Computed values

PBE gives Ba2CaCl6 (I4/mmm) a mean atomic volume of 30.8 Å^3/atom.

PBE gives Ge3Si (P-4m2) a B0 of 66 GPa.

PBE predicts that monoclinic ordered Ge0.5Si0.5O2 (P21/c) (-2.4% (010) biaxial strain) has a longest Si–X distance (X = first-shell neighbor) of 1.873 Å and a strain perpendicular to the (010) plane of 2.434 %.

SevenNet-0+D3(BJ) (machine-learned potential) gives trigonal ordered Zr0.5Ti0.5S2 (P-3m1) (+3% equibiaxial strain in (0001), other strain components zero) a wavenumber of the lowest-lying optical phonon at the Brillouin zone centre (negative if imaginary) of 33.57 cm⁻¹.